DFT results

## tetragonal PbHgTi2O6 [P42/nmc, tetragonal]
r2SCAN+rVV10 results
formation energy: -2.36 eV/atom

## tetragonal Pt2ZrO4 [I41/a, tetragonal]
DFT (r2SCAN) results
formation energy: -1.71 eV/atom

## tetragonal Al2CS [I-42d, tetragonal]
hybrid DFT (HSE06) results
formation energy: -0.67 eV/atom

## trigonal NaGa4N4H [P3m1, trigonal]
hybrid DFT (HSE06) results
formation energy: -0.46 eV/atom

## Ge4As2Te7 [R3m]
r2SCAN+rVV10 results
formation energy: -0.02 eV/atom

## B2 FeCo
DFT (r2SCAN) results
formation energy: -0.22 eV/atom

## RbHf6(CN2)2F21 [C2/m]
r2SCANh results
formation energy: -3.33 eV/atom

## hexagonal ZrTiInC [P63mc, hexagonal]
DFT (PBEsol) results
formation energy: -0.73 eV/atom

## C10H17 [P-1]
HSE06+D3 results
formation energy: -0.14 eV/atom

## Sc2CuSi3 [P-6m2]
DFT (r2SCAN) results
formation energy: -0.57 eV/atom

## orthorhombic Sr3Hf2S7 [Pnma, orthorhombic], spin-restricted
r2SCAN+rVV10 results
formation energy: -2.14 eV/atom

## tetragonal NaBaCdGaS4 [I-4, tetragonal]
DFT (r2SCAN) results
formation energy: -1.39 eV/atom

## monoclinic BiScSe3 [P21/m, monoclinic]
r2SCAN+rVV10 results
formation energy: -1.17 eV/atom

## tetragonal Li2LaY2Ga [P4/mmm, tetragonal]
DFT (r2SCAN) results
formation energy: -0.16 eV/atom

## PbAl2Te4 [Cccm]
r2SCAN+rVV10 results
formation energy: -0.51 eV/atom

## Cs4Zn2SnGeTe8 [F222]
r2SCAN+rVV10 results
formation energy: -0.78 eV/atom

## tetragonal MgS5 [P42, tetragonal]
hybrid DFT (HSE06) results
formation energy: -0.38 eV/atom

## rhombohedral In3SeS3 [R3m, rhombohedral]
DFT (PBEsol) results
formation energy: -0.53 eV/atom

## monoclinic MgCd2ZnSb4 [P21, monoclinic]
DFT (r2SCAN) results
formation energy: -0.15 eV/atom

## Co2Pt [Cmcm]
DFT (r2SCAN) results
formation energy: -0.09 eV/atom

## Cs2HfO3 [Cmce]
DFT (r2SCAN) results
formation energy: -2.62 eV/atom

## chalcopyrite ZnSnP2 [I-42d]
DFT (r2SCAN) results
formation energy: -0.28 eV/atom
experiment: formation enthalpy -86.6 kJ/mol, or -0.224 eV/atom

## cubic V3Co2PN [Fd-3m, cubic]
DFT (PBEsol) results
formation energy: -0.90 eV/atom

## CsScP2Se6 [Cm]
r2SCAN+rVV10 results
formation energy: -0.83 eV/atom